Within DFT-PBEsol, Pb2SeTe (R-3m) is found to have an energy relative to the P4/mmm ordering of -28.42 meV/atom.